Simulation summary

Within GGA-PBEsol, neutral V_{Se} (site 7 of 8) in AlCu4Ga3Se8 [P1] (32-atom cell) is found to have a mean outward shift of the defect site's first shell of neighbours of 0.064 Å and a largest shift of a host atom of 0.703 Å.

Within HLE17, K2CuCoH6 [P-3m1] is found to have a calculated smallest direct gap of 2.192 eV.